| Formula | Space group | Method | Result |
|---|---|---|---|
| monoclinic Zn(OH)2·2H2O | C2 | r²SCAN+rVV10 | theoretical density 2.55 g/cm³; decomposition energy (negative if stable) 26 meV atom⁻¹; cohesive energy per atom 3.61 eV per atom |
| tetragonal ArCuF | P4/nmm | r²SCAN+D4 | atomic volume 21.7 Å³ per atom |
| hexagonal HfZr2 | P-62m | r2SCAN | theoretical density 8.64 g/cm³; cohesive energy per atom 5.90 eV per atom; total DOS at the Fermi energy 0.73 per eV per atom |
| ScNiSi | P-6m2 | r2SCAN | enthalpy of formation -0.82 eV per atom |
| cubic RbCaCoH6 | F-43m | r2SCAN | theoretical density 2.97 g/cm³; decomposition energy (negative if stable) 51 meV atom⁻¹; cohesive energy per atom 2.76 eV per atom |
| triclinic RbAl(SeO4)2 | P-1 | r2SCAN | enthalpy of formation -1.42 eV per atom |
| hexagonal YAl3C3 | P6_3/mmc | r²SCAN+D3 | theoretical density 3.95 g/cm³; decomposition energy (negative if stable) -112 meV atom⁻¹ |
| Yb2NiGe | Amm2 | PBE | enthalpy of formation -0.49 eV per atom |
| cubic ZrOsSb | F-43m | PBE | net magnetic moment μ 0.00 μ_B/atom |
| orthorhombic CrBrCl | Pmn2_1 | r2SCAN | enthalpy of formation -1.19 eV per atom |
| chalcopyrite MgGeAs2 | - | HSE06 | calculated direct gap Eg^dir 1.57 eV |
| CdMnO2 | C2/m | r²SCAN+U | enthalpy of formation -1.62 eV per atom |